r2SCAN+rVV10 gives tetragonal AgHg₂ [#139] an energy of formation of 0.05 eV/atom.
HSE gives triclinic K₂SrTaNb₅Cl₁₈ [#1] an energy of formation of -1.69 eV/atom.
r2SCANh gives monoclinic In₂V₂O₇ [#12] an energy of formation of -2.29 eV/atom.
r²SCAN gives Ca5Al9 [R-3m] an energy of formation of -0.34 eV/atom.
r2SCAN+rVV10 gives tetragonal La₄Pd₃SnSb₈ [#111] (NM calculation) an energy of formation of -0.92 eV/atom.
r²SCAN predicts that orthorhombic Nb₃SiC [#63] has an energy of formation of -0.71 eV/atom.
r²SCAN gives orthorhombic BiSc₄Se₃ [#47] an energy of formation of -1.52 eV/atom.
r2SCAN+rVV10 gives orthorhombic TiGeO₄ [#65] an energy of formation of -2.63 eV/atom.